DFT results

HSE06 on r2SCAN geometries predicts that an O atom (of a hydroxyl; neighbours In at 2.23 Å (which has 6 O), In at 2.31 Å (6 O), In at 2.32 Å (7 O); H at 0.981 Å; 0.98 Å from the defect) at interstitial H (charge -1; as a hydroxyl; nearest metals In at 2.5 Å, In at 2.6 Å, In at 2.7 Å, Zn at 2.8 Å and In at 2.8 Å) in amorphous oxide with a metal composition of In:Ga:Zn = 3:1:1 (remark: such values missed their lab check; a learned potential made the glass; metals trap two of the electrons, and in HSE06 such forms are almost never as stable as charge +1; includes a lasting rearrangement of the glass) has a ¹⁷O C_Q of -4.76 MHz and a quadrupolar asymmetry of 0.50.

transition-state theory on rev-vdW-DF2//r2SCAN+rVV10 gives TiCl4 adsorbed on bare molybdenum(110) (1.12 nm² cell, gas at 10 Pa) (remark: this method missed its lab check on desorption; the adsorbed molecule has a nearly broken bond) a log10 of the fractional coverage of physisorbed or chemisorbed intact molecules in equilibrium with the gas at 250 °C, not counting reactions of 0.0.

r²SCAN gives a Ga atom (bonded to 4 O; to 5 O without the defect; 2.37 Å from the defect) at interstitial H (charge -1; as H on metal; nearest metals Zn at 1.6 Å, Ga at 2.4 Å, Ga at 2.6 Å, Zn at 3.3 Å and Zn at 3.4 Å) in amorphous InGaZnO4 cooled from the melt at 270 K/ps (remark: such values missed their lab check; a learned potential made the glass; usually not the lowest form at this charge; includes a lasting rearrangement of the glass) a C_Q(⁷¹Ga) of -20.4 MHz and a quadrupolar asymmetry of 0.86.

transition-state theory on rev-vdW-DF2//r2SCAN+rVV10 predicts that the reaction O-H* + RuCpEt(CO)2 → O-Ru(C5H5)(CO)2* + C2H6 (RuCpEt(CO)2 = dicarbonyl(cyclopentadienyl)(ethyl)ruthenium) at a full inhibitor layer of (dimethylamino)trimethylsilane (bound by SiMe3(NMe2) + H* → SiC3H9* + C2H7N; 2.8 per nm²) on a-SiO2 with a surface OH coverage of 4.1 per nm² (1.45 nm² cell, gas at 10 Pa) (remark: not checked against measurements; from a constrained structure, not a true saddle; one patch of a glass that a learned potential made; the final products' energy is unknown; the slab has a lower form; with estimated vibrations) has a log10(r_net / s⁻¹) per site at 150 °C, competing reactions neglected of -41.9, a log10(r_net / s⁻¹) per site at 250 °C, competing reactions neglected of -34.1 and a log10(r_net / s⁻¹) per site at 350 °C, competing reactions neglected of -28.8.

one-shot HSE06 on r2SCAN+rVV10 orbitals and geometries gives a free-standing (011) film of 8 cation layers cut from polar orthorhombic (Pca21) Hf0.5Zr0.5O2 (polar axis c, Hf and Zr in alternate planes, with 1 × (O replaced by 2 Cl) on each face per 37 Å² cell, faces named by its polarization as cut) (remark: not checked against measurements; the film left that phase as it relaxed, and what it became depends on the search; rough, as the bare film leaves this phase) a substitution energy per O replaced with 2 Cl, relative to the clean slab, with HCl as reactant and H2O as by-product (negative if exothermic) of -1.441 eV.

r²SCAN gives Ge-doped, O-deficient polar orthorhombic Pca2_1 ZrO2 with Ge on 6.25% of cation sites and uncompensated vacancies on 3.12% of O sites (stress-free, one quasi-random Zr30Ge2O62 cell) (remark: not checked against measurements) a cell length a of 5.306 angstrom, a cell length b of 5.063 angstrom and a cell parameter c of 5.126 angstrom.

r2SCAN-D4/SMD//B3LYP-D4 gives the aqueous cleavage of the Al-N bond of [Al(OH)3-NH2]⁻ (a cluster model of AlN in an alkali) by F⁻ (3 further explicit waters, etchant at 1 mol/L, a path on which the metal first binds the new group) (remark: this method missed its lab check; continuum solvation is poor at so high a charge; includes the metal's uptake of water; the metal may hold too few waters) a ΔGRC relative to isolated reactants (T = 25 °C) of -19.3 kJ mol⁻¹, a Gibbs free energy of the first transition state (Al-F bond formation) relative to the separated reactants at 25 °C of 20.1 kJ mol⁻¹, a Gibbs free energy of the intermediate (bond intact, new non-water ligand on the metal) relative to the separated reactants at 25 °C of -16.8 kJ mol⁻¹, a Gibbs energy of the Al–N cleavage transition state (TS2) at 25 °C measured from the reactants at infinite separation of -5.1 kJ mol⁻¹ and a ΔG of the product complex vs. separated reactants (25 °C) of -25.1 kJ mol⁻¹.

ωB97M-V without VV10//ωB97X-D3(BJ) predicts that gaseous MoH5 (name: molybdenum pentahydride) has a dipole moment of 1.18 D.